Simulation summary

According to optB88-vdW, CsGaTe2 in Ama2 (+2.25% shear deformation between [100] and [001]) has a hole mass (harmonic mean over directions) of 0.954 m_e.